Calculated properties

HSE06 + one-dimensional multiphonon theory gives the C-H pair (C_{O}–H_{i}) in α-quartz silica (space group P3_221, no. 154) (net magnetization 1 μB (q = 0), 0 μB (q = -1)) (remark: depends on where the coupling is taken; such values missed their lab check badly, and real capture can be far faster) an electron capture cross section by direct multiphonon emission at room temperature for the defect in charge state 0 of 1.5e-19 cm², an electron capture cross section by direct multiphonon emission at 150 K for the defect in charge state 0 of 1e-19 cm², an electron capture cross section by direct multiphonon emission at 450 K for the defect in charge state 0 of 3.2e-19 cm², a direct multiphonon electron capture coefficient at room temperature for the defect in charge state 0 of 2.5e-12 cm³/s and a local Arrhenius activation energy of the electron-capture cross-section σ_n at about 300 K, trap charge 0 before capture of 0.04 eV.
HISS + one-dimensional multiphonon theory with HSE06 coupling predicts that a Hf interstitial in diamond cubic silicon (space group Fd-3m, no. 227) (net magnetization 2 μB (q = +2), 3 μB (q = +1)) (remark: the spin is unsure; from an extrapolated curve; other routes probably dominate; such values missed their lab check badly, and real capture can be far faster) has a hole capture cross-section σ_p at room temperature via direct multiphonon emission, defect charge q = +1 before capture of 5.6e-23 cm².
DD-r²SCAN + one-dimensional multiphonon theory with HSE06 coupling predicts that a vacancy of In in bixbyite In2O3 (space group Ia-3) (on the In site with 6 O neighbours at a mean 2.19 Å, net spin 1 μB at charge 0 and 0 μB at charge -1) (remark: one charge is never the lowest (negative U); other routes probably dominate; such values missed their lab check badly, and real capture can be far faster) has an electron capture cross section by direct multiphonon emission at room temperature for the defect in charge state 0 of 9.8e-21 cm².
DD-r²SCAN + one-dimensional multiphonon theory with HSE06 coupling predicts that the Al-vacancy pair (Al_{Ga}–Vac_{O}) in IGZO (space group P2/m, no. 10) (cation-ordered structure, O site coordinated by 2 Ga + 2 Zn, average distance 1.99 Å, total magnetic moment 1 μB for q = +1 and 0 μB for q = 0, metastable configuration for q = +1) (remark: one charge is never the lowest (negative U); the pair isn't bound at some charges; other routes probably dominate; such values missed their lab check badly, and real capture can be far faster) has a hole capture cross-section σ_p at room temperature via direct multiphonon emission, defect charge q = 0 before capture of 3.9e-22 cm².
DD-r²SCAN + one-dimensional multiphonon theory with HSE06 coupling predicts that Zn on Al's site in wurtzite AlN (space group P63mc) (net spin 1 μB at charge 0 and 0 μB at charge -1) (remark: from an extrapolated curve; near or past the s-wave limit, so it only shows fast capture; such values missed their lab check badly, and real capture can be far faster) has a hole capture cross-section σ_p at room temperature via direct multiphonon emission, defect charge q = -1 before capture of 2.6e-14 cm².
HSE06 + one-dimensional multiphonon theory predicts that Br substituting for O in sapphire (alumina) (net spin moment: 1 μB for charge +4, 2 μB for charge +3, metastable defect configuration for charge +3) (remark: it has rearranged away from the named sites; one charge is never the lowest (negative U); the spin is unsure; an unsure charge correction; the repulsion is overstated; such values missed their lab check badly, and real capture can be far faster) has a hole capture cross-section σ_p at room temperature via direct multiphonon emission, defect charge q = +3 before capture of 2.6e-24 cm², a hole capture cross-section σ_p at 450 K via direct multiphonon emission, defect charge q = +3 before capture of 4.1e-23 cm², a nonradiative hole capture coefficient at room temperature, direct multiphonon emission, for a centre initially in charge state +3 of 2.1e-17 cm³/s and a local Arrhenius activation energy of the cross-section for capturing a hole at charge +3, near 300 K of 0.19 eV.
r²SCAN + one-dimensional multiphonon theory with HSE06 coupling gives As substituting for Ga in hexagonal gallium nitride (net magnetization 0 μB (q = +2), 1 μB (q = +1)) (remark: one charge is never the lowest (negative U); other routes probably dominate; such values missed their lab check badly, and real capture can be far faster) a hole capture cross-section σ_p at room temperature via direct multiphonon emission, defect charge q = +1 before capture of 7.6e-23 cm².
HSE06 + one-dimensional multiphonon theory gives interstitial Ir in β-Si3N4 (space group P63/m) (net spin 2 μB at charge +1 and 1 μB at charge 0) (remark: from an extrapolated curve; depends on where the coupling is taken; such values missed their lab check badly, and real capture can be far faster) a hole capture cross-section σ_p at room temperature via direct multiphonon emission, defect charge q = 0 before capture of 2.1e-19 cm², a hole capture cross-section σ_p at 150 K via direct multiphonon emission, defect charge q = 0 before capture of 3.8e-20 cm², a hole capture cross-section σ_p at 450 K via direct multiphonon emission, defect charge q = 0 before capture of 9.5e-19 cm², a nonradiative hole capture coefficient at room temperature, direct multiphonon emission, for a centre initially in charge state 0 of 2.4e-12 cm³/s and a local Arrhenius activation energy of the cross-section for capturing a hole at charge 0, near 300 K of 0.08 eV.
HISS + one-dimensional multiphonon theory with HSE06 coupling gives a vacancy of O in hexagonal La2O3 (space group P-3m1) (on the O site with 4 La neighbours at a mean 2.39 Å, net spin 1 μB at charge -1 and 2 μB at charge -2, in a metastable form at charge -1) (remark: one charge is never the lowest (negative U); the spin is unsure; such values missed their lab check badly, and real capture can be far faster) an electron capture cross section by direct multiphonon emission at room temperature for the defect in charge state -1 of 4.4e-16 cm².
HISS + one-dimensional multiphonon theory with HSE06 coupling predicts that the Sc-H pair (Sc_{Hf}–H_{i}) in baddeleyite-type hafnium oxide (net magnetization 1 μB (q = -1), 0 μB (q = -2)) (remark: one charge is never the lowest (negative U); the pair isn't bound at some charges; one vibration describes it poorly; the carrier changes its orbital on the way; from an extrapolated curve; such values missed their lab check badly, and real capture can be far faster) has an electron capture cross section by direct multiphonon emission at room temperature for the defect in charge state -1 of 4.6e-19 cm².
DD-r²SCAN + one-dimensional multiphonon theory with HSE06 coupling gives Ag substituting for Ti in rutile titanium dioxide (space group P4_2/mnm, no. 136) (net magnetization 1 μB (q = -2), 0 μB (q = -3)) (remark: depends on the cell's size; the host also self-traps holes; from an extrapolated curve; other routes probably dominate; depends on where the coupling is taken; such values missed their lab check badly, and real capture can be far faster) a hole capture cross-section σ_p at room temperature via direct multiphonon emission, defect charge q = -3 before capture of 1.4e-23 cm².
HISS + one-dimensional multiphonon theory with HSE06 coupling predicts that Mn substituting for Hf in ordered Hf0.5Zr0.5O2 (space group Pc, no. 7) (net magnetization 3 μB (q = 0), 4 μB (q = -1)) (remark: the host also self-traps holes; near or past the s-wave limit, so it only shows fast capture; such values missed their lab check badly, and real capture can be far faster) has a hole capture cross-section σ_p at room temperature via direct multiphonon emission, defect charge q = -1 before capture of 1.1e-14 cm².
r²SCAN + one-dimensional multiphonon theory with HSE06 coupling predicts that an O vacancy defect in bixbyite yttrium oxide (net magnetization 1 μB (q = +1), 0 μB (q = 0)) (remark: other routes probably dominate; such values missed their lab check badly, and real capture can be far faster) has an electron capture cross section by direct multiphonon emission at room temperature for the defect in charge state +1 of 6.3e-14 cm².
HSE06 + one-dimensional multiphonon theory predicts that the O-vacancy pair (O_{C}–Vac_{Si}) in 4H-silicon carbide (hexagonal C site plus cubic (k) Si site, M(q = 0) = 2 μ_B, M(q = -1) = 1 μ_B) (remark: other routes probably dominate; such values missed their lab check badly, and real capture can be far faster) has a hole capture cross-section σ_p at room temperature via direct multiphonon emission, defect charge q = -1 before capture of 1.2e-23 cm², a hole capture cross-section σ_p at 150 K via direct multiphonon emission, defect charge q = -1 before capture of 1.3e-23 cm², a hole capture cross-section σ_p at 450 K via direct multiphonon emission, defect charge q = -1 before capture of 2.4e-23 cm², a nonradiative hole capture coefficient at room temperature, direct multiphonon emission, for a centre initially in charge state -1 of 1.1e-16 cm³/s and a local Arrhenius activation energy of the cross-section for capturing a hole at charge -1, near 300 K of 0.02 eV.
r²SCAN + one-dimensional multiphonon theory with HSE06 coupling predicts that Ga on C's site in C (space group Fd-3m) (net spin 1 μB at charge 0 and 0 μB at charge -1) (remark: the carrier changes its orbital on the way; from an extrapolated curve; other routes probably dominate; such values missed their lab check badly, and real capture can be far faster) has a hole capture cross-section σ_p at room temperature via direct multiphonon emission, defect charge q = -1 before capture of 1.2e-16 cm².
HSE06 + one-dimensional multiphonon theory gives Cu substituting for Ga in beta-gallium oxide (space group C2/m, no. 12) (Ga site type: 6 × O at mean 2.00 Å, spin polarization 3 μB at q = +1 and 2 μB at q = 0) (remark: the host also self-traps holes; near or past the s-wave limit, so it only shows fast capture; such values missed their lab check badly, and real capture can be far faster) a hole capture cross-section σ_p at room temperature via direct multiphonon emission, defect charge q = 0 before capture of 8.3e-16 cm², a hole capture cross-section σ_p at 150 K via direct multiphonon emission, defect charge q = 0 before capture of 4.4e-16 cm², a hole capture cross-section σ_p at 450 K via direct multiphonon emission, defect charge q = 0 before capture of 1.3e-15 cm², a nonradiative hole capture coefficient at room temperature, direct multiphonon emission, for a centre initially in charge state 0 of 5e-09 cm³/s and a local Arrhenius activation energy of the cross-section for capturing a hole at charge 0, near 300 K of 0.03 eV.
r²SCAN + one-dimensional multiphonon theory with HSE06 coupling gives the Si-vacancy pair (Si_{Ga}–Vac_{As}) in zinc-blende gallium arsenide (space group F-43m, no. 216) (net spin moment: 0 μB for charge +2, 1 μB for charge +1, metastable defect configuration for charge +2) (remark: one charge is never the lowest (negative U); the pair isn't bound at some charges; one vibration describes it poorly; other routes probably dominate; such values missed their lab check badly, and real capture can be far faster) an electron capture cross section by direct multiphonon emission at room temperature for the defect in charge state +2 of 1.6e-16 cm².
HSE06 + one-dimensional multiphonon theory predicts that a Cu substitutional in alpha-germanium (net magnetization 1 μB (q = -2), 0 μB (q = -3)) (remark: such values missed their lab check badly, and real capture can be far faster) has an electron capture cross section by direct multiphonon emission at room temperature for the defect in charge state -2 of 3e-18 cm², an electron capture cross section by direct multiphonon emission at 150 K for the defect in charge state -2 of 7e-19 cm², an electron capture cross section by direct multiphonon emission at 450 K for the defect in charge state -2 of 5.1e-18 cm², a direct multiphonon electron capture coefficient at room temperature for the defect in charge state -2 of 7.7e-11 cm³/s and a local Arrhenius activation energy of the electron-capture cross-section σ_n at about 300 K, trap charge -2 before capture of 0.04 eV.
HISS + one-dimensional multiphonon theory with HSE06 coupling predicts that a Zn vacancy defect in wurtzite zinc oxide (net magnetization 1 μB (q = -1), 0 μB (q = -2)) (remark: such values missed their lab check badly, and real capture can be far faster) has an electron capture cross section by direct multiphonon emission at room temperature for the defect in charge state -1 of 1.8e-19 cm².
HISS + one-dimensional multiphonon theory with HSE06 coupling predicts that Ir substituting for In in zinc-blende indium phosphide (space group F-43m, no. 216) (net magnetization 2 μB (q = 0), 3 μB (q = -1)) (remark: the spin is unsure; such values missed their lab check badly, and real capture can be far faster) has an electron capture cross section by direct multiphonon emission at room temperature for the defect in charge state 0 of 1.7e-19 cm².
DD-r²SCAN + one-dimensional multiphonon theory with HSE06 coupling gives a vanadium interstitial in zinc-blende Si0.5Ge0.5 (atomically ordered alloy, net magnetization 2 μB/cell (q = +1), 1 μB/cell (q = 0), metastable structure at q = +1) (remark: the spin is unsure; from an extrapolated curve; near or past the s-wave limit, so it only shows fast capture; such values missed their lab check badly, and real capture can be far faster) an electron capture cross section by direct multiphonon emission at room temperature for the defect in charge state +1 of 1.4e-14 cm².
DD-r²SCAN + one-dimensional multiphonon theory with HSE06 coupling predicts that Al substituting for Zr in monoclinic zirconia (net magnetization 1 μB (q = 0), 0 μB (q = -1)) (remark: the same atoms are lower as another defect; the host also self-traps holes; from an extrapolated curve; near or past the s-wave limit, so it only shows fast capture; such values missed their lab check badly, and real capture can be far faster) has a hole capture cross-section σ_p at room temperature via direct multiphonon emission, defect charge q = -1 before capture of 8.5e-13 cm².
HISS + one-dimensional multiphonon theory with HSE06 coupling gives P substituting for Si in hafnium silicate (space group I4_1/amd, no. 141) (net magnetization 1 μB (q = 0), 0 μB (q = -1)) (remark: one charge is never the lowest (negative U); it has rearranged away from the named sites; one vibration describes it poorly; near or past the s-wave limit, so it only shows fast capture; such values missed their lab check badly, and real capture can be far faster) an electron capture cross section by direct multiphonon emission at room temperature for the defect in charge state 0 of 2.2e-12 cm².